{"formula": "BBeMg₂N₆PSi", "sg": "P1", "xc": "r²SCAN", "net moment [μB/atom]": 0.00}
{"formula": "half-Heusler CoMnTe", "xc": "r²SCAN", "net moment [μB/atom]": 1.33}